a stack of La-doped HfO2/SiO2 on Si(001), interface 3, the second interface of SiO2 with HfO2 by DFT (r2SCAN) (remark: one small model of the interface; the same calculation in HSE06 missed its lab check) => E_V(a-SiO2) − E_V(a-HfO2) -0.85 eV, conduction band edge offset between amorphous SiO2 and amorphous HfO2 (positive when the SiO2 edge is lower) -1.07 eV